{"formula": "solid Ti(C13H15)(C7H7) (C13H15 has SMILES CC(C)(C)[c-]1ccc2ccccc21, C7H7 has SMILES C1=CC=C[CH-]C=C1)", "case": "molecular crystal, space group P21/c, 4 formula units per primitive cell, hypothetical packing copied from the Zr analogue", "xc": "rev-vdW-DF2", "Ti-C bond length (avg.) [angstrom]": 2.270, "minimum intermolecular C–H distance [angstrom]": 2.63, "closest intermolecular H···H contact [angstrom]": 2.18, "closest intermolecular C···C contact [angstrom]": 3.43}
{"formula": "decomposition of molecularly adsorbed CO to surface-bound C and O on the ruthenium (101̄5) face with a pre-existing O adlayer of 14.8 atoms/nm²", "case": "cell cross-section 1.35 nm^2", "xc": "rev-vdW-DF2", "remark": "this method missed its lab check on clean surfaces' barriers; the barrier may be too high, as the path starts above the reactants' lowest state; the surface itself rearranges; the layer rearranges into a higher form than its reference, and a lower one may exist; the search may have missed a lower arrangement of the layer", "activation energy (Ea) relative to the adsorbed reactant state [eV]": 3.32, "TS energy vs. gas-phase reactant [eV]": 2.09, "ETS(covered) − ETS(clean), both relative to the gas phase [eV]": 3.37}
{"formula": "OH-terminated α-Al₂O₃(0001) with 15.3 bridging OH nm⁻²", "case": "band of the rock of CH3 bonded to N (mixed with the antisymmetric deformation of CH3 bonded to N; the highest in wavenumber of 3 such; one mode per cell) at the reacting site after the step O-H* + SiMe2(NMe2)2 → O-SiMe2(NMe2)* + HNMe2, supercell cross-section 1.4 nm²", "xc": "r2SCAN+rVV10", "remark": "such values missed their lab check in r2SCAN+rVV10; the product may have lower forms", "ν̃_harm [1/cm]": 1293, "harmonic frequency with H replaced by D [1/cm]": 1196}
{"formula": "RhAl intermetallic", "sg": "Pm3̄m", "case": "free-standing (110) nanofilm (thickness 0.63 nm), 3 atomic layers thick, top surface covered by an ordered nitrogen overlayer at 8 atoms nm⁻², T = 300 K, current ∥ [001]", "xc": "r2SCAN", "remark": "not checked against measurements; magnetic here, unlike the bulk, perhaps spuriously; functionals differ widely on its moments; the adsorbed layer is unstable against desorbing as molecules", "Sharvin conductance per unit width with EF shifted by -0.2 eV [G₀/nm]": 6.77, "Sharvin conductance per unit width with EF shifted by -0.1 eV [G₀/nm]": 6.28, "Sharvin conductance per unit width with EF shifted by +0.1 eV [G₀/nm]": 5.92, "Sharvin conductance per unit width with EF shifted by +0.2 eV [G₀/nm]": 5.66}
{"formula": "gas-phase reaction Hf(CH3O)3Cp + HOSiH2OSiH2OH → Hf(OSiH2OSiH2OH)(CH3O)2Cp + CH3OH", "case": "second reactant: a molecular model of a pair of neighbouring silanols; surface modeled: silica", "xc": "ωB97X-D3(BJ)", "remark": "the new group bends back onto the metal, which a surface may not allow", "length of the newly formed Hf–O bond in the first product [angstrom]": 2.00, "Mayer bond order of the first product's new hafnium–oxygen bond": 0.86, "q_Hirshfeld(Hf) in product 1 [e]": 0.72}
{"formula": "CH₃Cl(ads) on Al-terminated CuAl₂(001), θ phase", "xc": "detailed balance with unit sticking on optB88-vdW//rev-vdW-DF2", "remark": "the same calculation in rev-vdW-DF2 missed its lab check on binding energies", "log10 of the desorption rate constant in s⁻¹ at 200 °C": 11.1, "log10 of the desorption rate constant in s⁻¹ at 300 °C": 11.6, "log10 of the desorption rate constant in s⁻¹ at 400 °C": 11.9}
{"formula": "amorphous HfO₂ with 6.7 OH/nm²", "case": "bis(ethylcyclopentadienyl)ruthenium adsorbed on a full inhibitor layer of trimethoxy(propyl)silane (bound by Si(nPr)(OMe)3 + H* → SiC5H13O2* + CH4O; 2.5 per nm²), simulation cell cross-section 1.19 nm²", "xc": "transition-state theory on HSE06-D3(BJ)//r2SCAN+rVV10", "remark": "not checked against measurements; one patch of a glass that a learned potential made; with estimated vibrations", "Arrhenius desorption activation energy of the intact molecule at 250 °C [eV]": 0.63, "common logarithm of k_des in s⁻¹ for the molecularly adsorbed species leaving intact at 150 °C": 10.7, "common logarithm of k_des in s⁻¹ for the molecularly adsorbed species leaving intact at 250 °C": 12.2}
{"formula": "gas-phase ion-pair formation e⁻ + SiH3(nBu) → SiH2(nBu)⁺ + H⁻ + e⁻", "xc": "ωB97M-V//ωB97X-D3(BJ)", "remark": "not checked against measurements", "thermochemical threshold Eth(0 K) [eV]": 9.73}
{"formula": "half-Heusler MgAuSn", "sg": "F-43m", "case": "(001) top surface, current along [110], single crystal with fully diffuse surfaces", "xc": "r2SCAN + a Boltzmann size-effect model", "remark": "not checked against measurements; its bulk resistivity comes from a calculation that missed its lab check", "ρ_film (5 nm, 295 K) [uOhm cm]": 18.2, "ρ_film (10 nm, 295 K) [uOhm cm]": 13.3, "ρ_film (20 nm, 295 K) [uOhm cm]": 10.4}
{"formula": "chlorine interstitial (Cl_i) in amorphous Ga-Zn oxide with Ga:Zn = 1:5", "case": "at a site where it rests at charge -1 as a chloride ion, with Cl bonded to Zn at 2.38 Å, Zn at 2.42 Å, Zn at 2.57 Å, Zn at 2.74 Å, Fermi level at the conduction band minimum, against ½Cl2", "xc": "HISS", "remark": "a learned potential made the glass; not checked against measurements; one site in one model; includes a lasting rearrangement of the glass", "energy required to form the defect in charge state -1 [eV]": -2.17}
{"formula": "Ir(111)-(2×2)-O (θ = 1/4, fcc sites)", "case": "C atom (bonded to 3 H and C; one of 2 alike) of intact adsorbed acetone, surface concentration Γ = 0.98 nm⁻²", "xc": "PBEsol ΔSCF on r2SCAN+rVV10 geometries", "remark": "not checked against measurements", "core-level C 1s binding-energy shift (relative to C bonded to 3 H and C in gaseous acetone, after adding the adsorbate-free surface's work function) [eV]": -0.72}
{"formula": "am-InGaZnO₄", "case": "In atom (bonded to 5 O; to 6 O without the defect; 2.87 Å from the defect) at an O vacancy (charge +2; the missing O was bonded to 3 In and 1 Ga; nearest metals In at 2.2 Å, Ga at 2.2 Å, In at 2.4 Å, In at 2.9 Å and Zn at 3.5 Å)", "xc": "r2SCAN", "remark": "such values missed their lab check, which had only other elements; a learned potential made the glass", "¹¹⁵In NMR quadrupolar coupling parameter C_Q [MHz]": 214, "asymmetry parameter η of the electric field gradient tensor": 0.52}
{"formula": "molybdenite (MoS₂)", "sg": "P6₃/mmc", "case": "Ru on the Mo site", "xc": "r2SCAN+rVV10 with HSE06 band edges", "remark": "a lower state may be missing", "lowest stable net charge [e]": -1}
{"formula": "amorphous In-Ga-Zn-O (In:Ga:Zn = 2:1:3)", "case": "O atom (bonded to 1 In and 3 Zn; 3.91 Å from the defect) at an O vacancy (charge 0; the missing O was bonded to 1 In, 2 Ga and 1 Zn; nearest metals Ga at 1.5 Å, In at 1.9 Å, Zn at 2.0 Å, Ga at 2.4 Å and In at 3.2 Å)", "xc": "HSE06 on r2SCAN geometries", "remark": "such values missed their lab check; a learned potential made the glass; the sign means little, as η is near 1", "¹⁷O quadrupolar coupling constant C_Q [MHz]": 3.23}
{"formula": "reaction CH₂C(CH)N* + O* → CHC(CH)N* + OH* on the Mo(111) surface", "xc": "harmonic transition-state theory on r2SCAN+rVV10//rev-vdW-DF2", "remark": "the same calculation in rev-vdW-DF2 missed its lab check on barriers", "log10 of the forward reaction rate per site in s⁻¹ at unit coverages and 200 °C": -3.7, "log10 of the forward reaction rate per site in s⁻¹ at unit coverages and 300 °C": -0.8, "log10 of the forward reaction rate per site in s⁻¹ at unit coverages and 400 °C": 1.3, "common logarithm of the rate constant of the back reaction in s⁻¹ per site, at 300 °C and unit coverages": 2.3}
{"formula": "reaction SiHF₂Br(g) + e⁻ → SiHFBr(g) + F⁻(g)", "xc": "CCSD(T)//ωB97X-D3(BJ)", "remark": "not checked against measurements", "thermochemical threshold Eth(0 K) [eV]": 3.47}
{"formula": "a shorted capacitor of polar (Pca21) HfO2 (001) between Si-ended NiSi2(001) electrodes", "case": "8 cation planes thick, fluorite-type NiSi2 strained to fit the film, abrupt single-domain model, polarization counted from cubic fluorite", "xc": "PBEsol on r2SCAN+rVV10 geometries", "remark": "the same calculation in r2SCAN+rVV10 missed its lab check; the electrode is strained by up to 6.7%; an electrode reconstructed; includes any change in the interface's bonding", "change in electron barrier height on polarisation reversal (pointing away from the electrode minus towards it) [eV]": 0.18}
{"formula": "the gas-phase dissociation BCl(OtBu)⁻ (in loosely held pieces) → BCl + OtBu⁻", "xc": "ωB97M-V//ωB97X-D3(BJ)", "remark": "not checked against measurements", "fragmentation energy at 0 K [eV]": 3.75}
{"formula": "two-atom system of uncharged He and Cd in free space", "case": "lowest-energy state found, ratio of the interatomic potential to the unscreened nuclear repulsion", "xc": "scalar-relativistic r2SCAN", "remark": "not checked against measurements", "screening function χ at an internuclear separation of 0.7 Å": 0.0399, "screening function χ at an internuclear separation of 0.8 Å": 0.0294, "screening function χ at an internuclear separation of 0.9 Å": 0.0216, "screening function χ at an internuclear separation of 1 Å": 0.0159, "screening function χ at an internuclear separation of 1.1 Å": 0.0116, "screening function χ at an internuclear separation of 1.2 Å": 0.00862}
{"formula": "wurtzite ZnO:Hf with 4.17% cation-site substitution and 4.17% of cation sites vacant for charge compensation", "case": "fully relaxed Zn₄₄Hf₂O₄₈ supercell, one special quasi-random structure", "xc": "HSE06", "remark": "the same calculation in r2SCAN+rVV10 missed its lab check", "ε∞ perpendicular to c": 3.67, "εzz^∞ (z ∥ c)": 3.73}
{"formula": "hydroxylated (101) surface of α-cristobalite SiO₂, 4.9 OH nm⁻², all single silanols", "case": "reaction O-SiMe3* + MoO2Cl2 → O-MoO2Cl* + SiMe3Cl (inhibitor's displacement; following O-H* + SiMe3(NMe2) → O-SiMe3* + HNMe2; the grafted Si is bonded to one O of the surface), periodic surface cell, 1.63 nm²", "xc": "HSE06-D3(BJ)//r2SCAN+rVV10", "remark": "not checked against measurements", "Ea (relative to the adsorbed state) [eV]": 2.14, "ETS relative to separated reactants [eV]": 1.37, "reverse activation barrier measured from the adsorbed final state [eV]": 1.82, "maximum uphill energy along the full pathway through desorption, from any state to any later one [eV]": 2.14}
{"formula": "a single Ag adatom on graphene", "xc": "transition-state theory on r2SCAN+rVV10", "remark": "this method missed its lab check on barriers; the prefactor is assumed, and may be tenfold off; only a scale, as the barrier is under 3 kT", "adatom hop rate per path along the easy diffusion direction at 25 °C [s⁻¹]": 5.7e+12, "adatom hop rate per path along the easy diffusion direction at 100 °C [s⁻¹]": 7.3e+12, "adatom hop rate per path along the easy diffusion direction at 250 °C [s⁻¹]": 1e+13, "adatom hop rate per path along the easy diffusion direction at 400 °C [s⁻¹]": 1.4e+13}
{"formula": "two-atom system of uncharged S and Ar in free space", "case": "spin treatment: unrestricted, state: lowest found", "xc": "scalar-relativistic r2SCAN", "number of excess majority-spin electrons at a distance of 1 Å": 0.00, "number of excess majority-spin electrons at a distance of 1.1 Å": 0.00, "number of excess majority-spin electrons at a distance of 1.2 Å": 0.00, "number of excess majority-spin electrons at a distance of 1.3 Å": 0.00, "number of excess majority-spin electrons at a distance of 1.4 Å": 0.00, "number of excess majority-spin electrons at a distance of 1.5 Å": 0.00}
{"formula": "oxygen monovacancy in the near-interface region of nitrogen-incorporated SiO₂ on the 4H-SiC polar faces", "case": "2.3 Å into the amorphous SiO₂ film, measured from interface 2 (C-polar (0001̄) surface of 4H-SiC in contact with nitrided SiO₂), site with 2-fold coordination to Si", "xc": "HISS", "remark": "one site in one model; not converged with the cell's size; the same calculation in HSE06 missed its lab check", "U_eff = E(q+1) + E(q−1) − 2E(q) at q = +1 [eV]": -0.63}
{"formula": "gaseous MoClI⁺", "case": "quartet, cation of: chloroiodomolybdenum", "xc": "ωB97X-D3(BJ)", "ZPE [eV]": 0.052}
{"formula": "testibiopalladite (PdSbTe)", "case": "crystal structure from r2SCAN", "xc": "HSE06 + Boltzmann transport with a constant mean free path", "remark": "not checked against measurements", "transverse orbital magnetoresistance Δρ/ρ at Bλ = 100 T nm (averaged over three axes) [%]": 1.3, "transverse orbital magnetoresistance Δρ/ρ at Bλ = 1000 T nm (averaged over three axes) [%]": 48, "relative resistivity change from orbital motion in a longitudinal magnetic field, averaged over three axes at Bℓ = 100 T nm [%]": 0.85, "relative resistivity change from orbital motion in a longitudinal magnetic field, averaged over three axes at Bℓ = 1000 T nm [%]": 33}
{"formula": "YCl₃···SiH₄ precursor complex on the gas-phase silylation pathway to Y(SiH₃)Cl₂ + HCl", "case": "singlet state", "xc": "ωB97X-D3(BJ)", "length of the Y–Cl bond that is cleaved in the reaction [angstrom]": 2.44, "MBO(Y–Cl) for the bond broken during the reaction": 1.01, "length of the H–Si bond that is cleaved in the reaction [angstrom]": 1.50, "MBO(H–Si) for the bond broken during the reaction": 0.84, "distance between the Y and Si atoms that become bonded in the reaction [angstrom]": 3.08, "Y–Si Mayer BO (bond made in the reaction)": 0.22}
{"formula": "gaseous SiOF", "case": "name: fluorooxosilicon", "xc": "binary-encounter-Bethe (BEB) theory on Hartree-Fock orbitals with an ωB97M-V threshold", "remark": "not checked against measurements", "total EI cross section (100 eV) [Å²]": 4.90, "total EI cross section (200 eV) [Å²]": 4.20, "total EI cross section (500 eV) [Å²]": 2.63, "total EI cross section (1000 eV) [Å²]": 1.64}
{"formula": "TiO₂ in the rutile structure with Ge occupying 1 of the Ti sites in 8 formula units", "case": "fully strained epitaxial (110) film on RuO₂, monoclinic Cm phase, ideal rutile axes, a ≤ b", "xc": "PBEsol on r2SCAN+rVV10 geometries", "remark": "not checked against measurements; for one orientation of the dopants", "site-averaged aa component of the Ti Born effective charge tensor [e]": 6.16, "average Born effective charge of Ti along the b axis [e]": 6.16, "Born effective charge along c averaged over all Ti ions [e]": 7.06, "site-averaged aa component of the Ge Born effective charge tensor [e]": 5.01, "average Born effective charge of Ge along the b axis [e]": 5.01, "Born effective charge along c averaged over all Ge ions [e]": 5.41}
{"formula": "clean Si0.75Ge0.25(001)-2×1", "case": "band of the Si-Si stretch of SiH bonded to two Cl and Si (mixed with the motion of the slab's own bonds; symmetric Si-Cl stretch of Cl bonded to Si; one mode per cell) at the reacting site after the step SiH2Cl2(g) → SiHCl2* + H* (at the two atoms of one dimer (bare Si and bare Si)), supercell cross-section 2.4 nm²", "xc": "rev-vdW-DF2", "remark": "not checked against measurements; the product may have lower forms", "surface-normal component of the infrared intensity per cell [km/mol]": 6.7}
{"formula": "reaction AlH(Me-amd)* → Al(Me-amd)* + H* on Al-terminated RuAl(100)", "case": "Me-amd: N,N'-dimethylacetamidinate", "xc": "harmonic transition-state theory on rev-vdW-DF2", "remark": "this method missed its lab check on barriers", "200 °C forward rate constant, log10(k/s⁻¹)": 3.9, "300 °C forward rate constant, log10(k/s⁻¹)": 5.6, "400 °C forward rate constant, log10(k/s⁻¹)": 6.7, "common logarithm of the rate constant of the back reaction in s⁻¹ per site, at 300 °C and unit coverages": 9.6}
{"formula": "cyclo[C(CH)CCCHCH] on Si-terminated PtSi(011) (axes b < a < c)", "xc": "rev-vdW-DF2", "sum of net atomic Bader charges over the adsorbate [e]": -1.49, "ΔWF on adsorption, 1.58 nm² per adsorbate [eV]": -0.38, "largest harmonic frequency of the adsorbed species [1/cm]": 3130}